Computed values

With r²SCAN+rVV10, we obtain for MgTiTe (P3m1) a net magnetic moment μ of 0.08 μB per atom.
With DFT (r2SCAN), we obtain for BC$_3$N (0001) (R3m) a surface energy γ of 0.05 J/m².
With DFT (r2SCAN), we obtain for a (0 0 1) slab of dichromium boride (Cr$_2$B) (I4/mcm) (non-spin-polarized) a surface energy γ of 3.85 J/m².
With diffusion Monte Carlo on cohesion (with LDA's fixed nodes, against r²SCAN), we obtain for Y3SiN4F (P63mc) a ΔE$_{coh}$ (DMC − DFT) of 0.07 eV per atom.
With r²SCAN+rVV10, we obtain for NiBTe$_3$ (P$\bar{3}$) a ρ of 6.69 g cm⁻³, an energy relative to the most stable decomposition products of 114 meV per atom, a cohesive energy E$_c$ of 3.78 eV per atom and a density of states at the Fermi level of 0.37 per eV per atom.
With r²SCAN+rVV10, we obtain for LaBiPdS$_5$ (Pmmn) a ΔH$_f$ of -0.91 eV per atom.
Calculations on BaLaO2 (Fd-3m) with DFT (r2SCAN) yield a net magnetic moment μ of 0.00 μB per atom.
With hybrid DFT (HSE06), we obtain for Gd$_4$Mo$_4$O$_{11}$ (Pbam) a HSE06 mean altermagnetic band splitting of 0.003 eV.
Calculations on LiCo$_2$F$_6$ (C2) with r²SCAN+U yield a V/N of 11.1 Å³/atom.
With the RPA on formation and cohesion (on r²SCAN's orbitals), we obtain for seifertite (silica) (Pbcn) a formation energy from exact exchange plus RPA correlation (EXX+RPA) of -2.89 eV per atom and a cohesive energy E$_{coh}$ from ACFDT-RPA of 6.01 eV per atom. As measured, SiO2 (phase not stated) has a formation enthalpy of -911 kJ/mol and a cohesive energy of 1864.9 kJ/mol, or 6.4428 eV per atom (enthalpy of atomisation at 298 K).
With DFT (r2SCAN), we obtain for ThMnCoSn2 (No. 129) a maximum on-site magnetic moment of 4.02 μ_B, a magnetization of 0.00 T, an absolute spin polarisation at the Fermi level of 0.00 % and a lowest energy among non-FM spin configurations, referenced to FM of -9 meV per magnetic atom.
Calculations on Rb$_4$AuInSn$_3$ (Cc) with DFT (r2SCAN) yield a ρ of 4.70 g cm⁻³, an energy relative to the most stable decomposition products of -18 meV per atom and a cohesive energy E$_c$ of 2.43 eV per atom.